At the HSE06 hybrid DFT level, Mn$_2$Fe$_2$Co intermetallic [I4/mmm, No. 139] shows a DOS near E$_F$ (about ±0.4 eV) of 0.399 states/eV per atom, a spin polarisation near the Fermi level of -48.44 % and a largest atomic spin magnetic moment of 3.597 Bohr magnetons.